Calculated properties

DD-PBE0 gives Na2CaGeCl6 [R3] (-1.5% biaxial strain in the (0001) plane) a calculated minimum vertical band gap of 6.331 eV. HSE06 predicts that Al1 Ga2 P3 [P3m1] has a calculated minimum vertical band gap of 2.870 eV.